Simulation summary

When C₁₁H₁₃N₃O₉Zn [P1̄] is calculated with r2SCAN+rVV10, the electron mass (at 7° from a) is 3.5 m_e and the electron mass (at 8° from the normal to the ab plane) is 13 m_e. We ran r2SCAN+rVV10 on SnP₂S₆ [R3] and found that its electron mass (in the ab plane) is 0.42 m_e and its electron mass (along c) is 0.95 m_e. We ran r2SCAN+U+rVV10 on PbInTiI₆ [P1] and found that its electron mass (at 14° from [111]) is 4.3 m_e, its electron mass (at 11° from [11−1]) is 7.7 m_e and its electron mass (at 10° from [1−1−1]) is 12 m_e. When C₁₂H₁₂N₂O₂S [P1̄] is calculated with r2SCAN+rVV10, the electron mass (at 14° from a) is 2.2 m_e, the electron mass (at 8° from [111]) is 3.6 m_e and the electron mass (at 15° from [01−1]) is 26 m_e.